AgGa4AlS8 (P-42m, tetragonal) by HSE06 => volume per atom 22.1 Å^3/atom